Within r²SCAN, a carbon-for-nitrogen substitution (site 3 of 3) in Al₂Ga₄N₅P in R3 (1/10 substitution) is found to have a substitution energy of 3.25 eV.

Within r²SCAN, a neutral scandium-on-nickel antisite defect in Ni₂ScP₂ in I4/mmm (supercell size: 25 atoms) is found to have a mean outward shift of the defect site's first shell of neighbours of 0.167 Å and a largest shift of a host atom of 0.174 Å.